crystal & symmetry & system & method & result \\
\hline
Al2La & Fd-3m & randomly placed La vacancies, 5.9 per 100 lattice sites, or 18% of the La sites & DFT (PBEsol) & N(E$_{F}$) 0.53 states/(eV atom) \\
luzonite Ga3AlAs4 & P-43m & Au on Ga's site, an ordered alloy & r²SCAN with HSE06 band edges & lowest stable charge state -2 e \\